Compound, Method, Remark, Reaction enthalpy at 298 K [eV]
the reaction MoO2F2(g) + 2 H2(g) + 2/3 NH3(g) → Mo(s) + 1/3 N2(g) + 2 H2O(g) + 2 HF(g), CCSD(T) with measured sublimation enthalpies, -, -0.56
reaction Ru(CH2CHCHCH2)(CO)3(g) + 11/2 O2(g) → Ru(s) + 7 CO2(g) + 3 H2(g), ωB97M-V with measured sublimation enthalpies, this method missed its lab check, -24.37
reaction Al(C2H5)3(g) + Co(CO)3(NO)(g) → CoAl(s) + 3 C2H4(g) + 3 CO(g) + 3/2 H2(g) + NO(g), ωB97M(2) with measured sublimation enthalpies and rev-vdW-DF2's formation energy of the solid, the same calculation in ωB97M-V missed its lab check, 5.58
reaction 3 Ir(CH2CHCH2)(CO)3(g) + 15 SiH2I2(g) → Ir3Si5(s) + 10 SiHI3(g) + 3 CH3CHCH2(g) + 9 CO(g) + 17/2 H2(g), ωB97M-V with measured sublimation enthalpies and rev-vdW-DF2's formation energy of the solid, this method missed its lab check, -3.92